Calculated properties

tungsten disulphide, 2D sheet, -1% equibiaxial in-plane strain | WC | strain energy 3.428 meV per atom | average in-plane stress σ$_{2D}$ (+ tensile, − compressive) -1.911 N/m